Computed values

Crystal; Symmetry; Method; Formation energy per atom [eV per atom]; measured
hexagonal diamond elemental tin; -; DFT (r2SCAN); 0.0; Sn (gray, Fd-3m): formation enthalpy -0.5 kcal/mol (298 K)
anglesite (plumbous sulfate); Pnma; DFT (r2SCAN); -1.6; formation enthalpy -920 kJ/mol (anglesite, 298 K)
Ag1 B1 Pt2; R-3m; DFT (r2SCAN); -0.1; -
Au1 Nb1 Rh1 Zn1; P4mm; DFT (r2SCAN); -0.4; -
Fr2PbBr2Cl2; I4/mmm; r²SCAN+rVV10; -1.8; -
Ag2 Br5 K1 Na2; C2/m; r²SCAN+rVV10; -1.3; -
Ni1 Sn3 Sr1; Pmn2_1; DFT (r2SCAN); -0.4; -
tantalum dioxide chloride; Cmcm; r²SCAN+rVV10; -2.7; -
Ti6GeN; R-3m; DFT (r2SCAN); -0.7; -
tungsten trichloride; P1; r²SCAN+U+rVV10; -0.8; -
Ba4Ga2Te2S5; P4/mbm; r²SCAN+rVV10; -1.8; -
CuPdF4; P21/c; r²SCAN+U; -1.6; -
Bi2 Pd1 Sn3 Sr3; P-62m; r²SCAN+rVV10; -0.7; -
Ga1 Sn3 Ti5; P6_3/mcm; DFT (r2SCAN); -0.5; -
Ga1 Mn1 Rh2; P4/mmm; DFT (r2SCAN); -0.7; -
Ba1 Cu2 F6; P2_1/m; DFT (r2SCAN); -2.6; -
Gd1 Li1 S2; R-3m; DFT (r2SCAN); -2.1; -
Al1 Cu4 Zn3; I4/mmm; DFT (r2SCAN); -0.1; -
CsGd2CuS4; Cmcm; r²SCAN+rVV10; -1.9; -
Ba2 Ga1 Si3; Fmmm; DFT (r2SCAN); -0.5; -
In1 Mg2 Rh1; P4/mmm; DFT (r2SCAN); -0.4; -
Pt3 Ta5; Cmmm; DFT (r2SCAN); -0.5; -
O5 Po1 Ra2; C2/c; DFT (r2SCAN); -1.9; -
Nb1 Pt5 Zn4; P4/mmm; DFT (r2SCAN); -0.7; -
Eu1 F5 K2; Pnma; DFT (r2SCAN); -3.5; -
Ga1 Ge1 Sb1; R-3m; r²SCAN+rVV10; 0.0; -
As1 Br2 Li5 S4; Amm2; DFT (r2SCAN); -1.2; -
Cu2 La1 Mg4; P4_2/mnm; DFT (r2SCAN); -0.1; -
Ga4 Ge1 Pt3 Sr2; P-4m2; DFT (r2SCAN); -0.8; -
Rb3Ag2CoF9; C2/m; r²SCAN+U; -2.3; -
Ba5Pt2Ag; I4/mcm; DFT (r2SCAN); -0.6; -
B3 Zr2; Cmcm; DFT (r2SCAN); -0.9; -